## ThPtSi (thorium platinum silicide) [I4$_{1}$md, #109]
r²SCAN results
D(E$_{F}$) with spin-orbit interaction: 0.71 per eV per atom

## Ag-In-Sn compound Ag$_{6}$In$_{2}$Sn [P$\bar{1}$, #2]
r²SCAN results
D(E$_{F}$) with spin-orbit interaction: 0.25 per eV per atom

## Ba5Sn4 [C2/m]
r²SCAN results
D(E$_{F}$) with spin-orbit interaction: 0.19 per eV per atom

## MnPd$_{14}$Sb (manganese palladium antimonide) [P4/mmm, #123]
r²SCAN results
D(E$_{F}$) with spin-orbit interaction: 0.99 per eV per atom

## Pd-Zn-In-Sn compound Pd$_{4}$Zn$_{2}$InSn [P4/mmm, #123]
r²SCAN results
D(E$_{F}$) with spin-orbit interaction: 0.34 per eV per atom

## Ta$_{3}$H$_{2}$ (tantalum hydride) [C2/m, #12]
r²SCAN results
D(E$_{F}$) with spin-orbit interaction: 0.39 per eV per atom
SOC-corrected cohesive energy: 5.65 eV atom⁻¹

## Y3SbSe2 [Immm]
r²SCAN+rVV10 results
D(E$_{F}$) with spin-orbit interaction: 0.42 per eV per atom

## Li2CaAu2As2 [R-3m]
r²SCAN results
D(E$_{F}$) with spin-orbit interaction: 0.13 per eV per atom